Computed values

DD-PBE0 on HSE06 geometries gives the vacancy-yttrium pair (Vac_O–Y_Hf) in monoclinic hafnium dioxide (charge 0, spin 1/2, on the O site with 3 Hf at a mean 2.08 Å, about C1 symmetry, nucleus: Y with 6 O at 2.14 to 2.29 Å, part of the defect, 4.03 Å from the atom with the most spin) a site spin magnetisation (Voronoi-cell integration) of 0.162 electrons.

HISS predicts that H_i in low-density a-InGaZnO4 (ρ = 5.24 g/cm³) (sample #2, 168 atoms) (remark: a learned potential made the glass; the activation energy is too high, to judge by measurements) has an activation energy for long-range migration out of the deepest trap site, charge +1 of 1.22 eV.

HSE06 hybrid DFT gives the ruthenium interstitial (Ru_i) in α-aluminium oxide (μ_tot(q = 0) = 2 μB, μ_tot(q = -1) = 1 μB) (remark: the spin is unsure; one charge is never the lowest (negative U)) a charge-state transition level (−1/0) referenced to the VBM of 6.68 eV and a charge-state transition level (−1/0) under the CBM of 1.44 eV.

r²SCAN+rVV10 predicts that bis(ethylcyclopentadienyl)ruthenium adsorbed on a full inhibitor layer of acetylacetone (enol) (bound by Hacac → C5H7O2* + ½ H2; 2.7 per nm²) on bare Co(0001) (1.47 nm² cell) has a d_min(H_molecule–H_inhibitor) of 2.19 angstrom, an elevation of the precursor's Ru above the highest non-hydrogen atom of the undisturbed layer of 3.2 angstrom and a Q_Bader(adsorbate) of 0.01 e.

harmonic transition-state theory on rev-vdW-DF2 gives the elementary step SiBr3CH3* + * → SiBr3* + CH3* on Si-terminated NbSi2(10-12) (remark: this method missed its lab check on barriers; only an estimate, as no saddle converged; further bonds break past the saddle) a decadic logarithm of the forward rate coefficient in s⁻¹ at 200 °C of -0.1, a decadic logarithm of the forward rate coefficient in s⁻¹ at 300 °C of 2.2, a decadic logarithm of the forward rate coefficient in s⁻¹ at 400 °C of 3.8, a log10 of the reverse rate coefficient in s⁻¹ per surface site at 300 °C, for unit coverages of the reacting species of -5.1 and a log10 of the reactive sticking coefficient at 300 °C of -10.9.

r²SCAN ΔSCF on r²SCAN+rVV10 geometries predicts that a C atom (in C2H7GaN; bonded to 2 H, C and Ga) of the adsorbed product of the step N-GaEt2* + NH3 → N-GaEt(NH2)* + C2H6 (earlier: GaEt3 binds at N-H and loses Et as C2H6) on NH2/NH-terminated β-Si3N4(0001) with 6.0 NH2 nm⁻² and 6.0 NH nm⁻² (surface concentration Γ = 0.67 nm⁻²) (remark: its lab check passed, but had no case like this; the product may have lower forms) has a C 1s core-level binding energy (CLBE, from the surface's pre-adsorption vacuum level, aligned to one measured peak) of 287.95 eV.

LAK ΔSCF on r²SCAN geometries gives an O atom (of a hydroxyl; neighbours In at 2.12 Å (which has 6 O), In at 2.20 Å (5 O), Zn at 2.27 Å (5 O); H at 0.987 Å; 0.99 Å from the defect) at interstitial H (charge -1; as a hydroxyl; nearest metals Zn at 2.6 Å, In at 2.7 Å, In at 2.7 Å, In at 2.8 Å and Zn at 3.0 Å) in amorphous 2:1:2 indium-gallium-zinc oxide (remark: a learned potential made the glass; metals trap two of the electrons, and in HSE06 such forms are almost never as stable as charge +1; includes a lasting rearrangement of the glass; without the cell's charged background, about 0.2 eV higher per unit of positive charge) an O 1s XPS binding energy shift vs. the mean over O atoms in the defect-free film of 0.65 eV.

r2SCAN meta-GGA gives Al on Si's site next to F on O's site in alpha-quartz SiO2 in P3221 (charge 0, C1 symmetry, atom: the defect's F, with 1 Si and 1 Al as neighbours) a highest local vibrational mode (LVM) frequency with only this atom allowed to move of 614 cm-1, a single-atom vibrational frequency along the axis of intermediate stiffness with all other atoms frozen of 304 cm-1 and a single-atom vibrational frequency in the softest direction with all other atoms frozen of 234 cm-1.